DFT results

formula; system; functional; remark; isotropic part of the ⁶⁷Zn hyperfine interaction [MHz]; ⁶⁷Zn hyperfine coupling Axx (smallest-magnitude principal value) [MHz]; ⁶⁷Zn hyperfine tensor eigenvalue of second-largest magnitude [MHz]; largest-magnitude principal value of the ⁶⁷Zn hyperfine tensor [MHz]
non-crystalline InGaZnO4; "Zn atom (neighbours O at 1.87, 1.99 and 2.07 Å; H at 1.72 Å; nearest metal Ga at 2.95 Å; 1.72 Å from the defect) at an O vacancy holding one H (charge 0; as H on metal; the missing O was bonded to 1 Ga and 2 Zn; nearest metals Ga at 1.7 Å, Zn at 2.1 Å, In at 2.6 Å, Zn at 3.0 Å and Zn at 3.4 Å)"; r2SCAN; "not checked against measurements; a learned potential made the glass; the isotropic part lacks core polarization; this form is never the stable one in HSE06"; 17.3; 16.1; 16.2; 19.5